Calculated properties

HSE06@PBE run on GaAl2P2As [#44] finished: computed Eg = 2.14 eV
PBEsol run on ScTaSbP [#187], +1.2% uniaxial strain along [0001] finished: lattice constant a = 3.706 Å, c-axis length = 26.37 Å, crystal density = 8.017 g/cc, average nearest-neighbor distance ⟨dNN⟩ = 2.609 Å, shortest Sc–neighbor distance in the first coordination shell = 2.582 Å, first-shell Sc bond distance (max.) = 2.586 Å
revPBE+D3(BJ) run on diantimony tritelluride, free-standing 2D crystal, +1% biaxial strain in its plane (remark: without LO-TO splitting) finished: ω_max(Γ) = 180 1/cm
PBE run on K2NaCl3 [#164], -0.75% biaxial strain in the (0001) plane finished: ΔE vs. the undeformed cell = 0.665 meV atom⁻¹, average in-plane stress (tensile positive) = -0.240 GPa